First-principles data

Compound, Space group, Case, Theory, Remark, Result
MgNi2(BO3)2, "Pnnm, no. 58", "V(O)^× center, O-rich conditions", r2SCAN+U, -, ΔEf 7.0 eV
BaTb2S4 (100) surface, "Pnma, no. 62", -, r2SCAN meta-GGA, 4f levels left out, ionization potential 4.8 eV
Mo3OTe3, "R-3, no. 148", -, r2SCAN meta-GGA, -, volume 24 Å³/atom
K4Li3Tl2Ga3F18 (103) surface, "Immm, no. 71", -, r2SCAN meta-GGA, -, surface formation energy 0.5 J/m2
ordered PdGe0.5Si0.5 (111) surface, "P2_1/m, no. 11", -, r2SCAN meta-GGA, -, work function φ 4.8 eV
Be2TiN2, "P-3m1, no. 164", spin polarization neglected, r2SCAN meta-GGA, -, density 4.11 g/cm3; cohesive energy 5.60 eV atom⁻¹; N(EF) 0.215 per eV per atom
PbSn7Te8, "R3m, no. 160", -, r2SCAN+rVV10, -, volume 32 Å³/atom
PN2H, "P2_12_12_1, no. 19", -, G0W0 from r2SCAN, -, calculated G0W0 band gap 7.27 eV
BaYCuTe3, "Cmcm, no. 63", -, "the study of doping limits (r2SCAN, against HSE06's band edges)", -, E_pin(p-type) − E_VBM -0.27 eV; n-type doping limit below the conduction band minimum 0.36 eV
NaBaTiTaO6, "F-43m, no. 216", -, HSE06 hybrid DFT, -, calculated bandgap energy 3.4 eV
Ti2Co3Si, "R-3m, no. 166", -, r2SCAN meta-GGA, -, volume 12 Å³/atom
ScTaC2, "Fd-3m, no. 227", -, r2SCAN meta-GGA, -, shear modulus 188 GPa; Young's modulus 450 GPa
Li2HfTeO6, "R-3, no. 148", -, r2SCAN meta-GGA, -, density 6.45 g/cm3; cohesive energy 5.21 eV atom⁻¹
Ba3In2O6, "I4/mmm, no. 139", -, r2SCAN meta-GGA, no self-trapped carrier was found, EST (electron) 0.00 eV
Mg2HfSn3I14, "P1, no. 1", -, HSE06 hybrid DFT, -, enthalpy of formation -0.8 eV atom⁻¹
Mn2Co8Ir10B, "P-6m2, no. 187", -, r2SCAN meta-GGA, -, volume 13 Å³/atom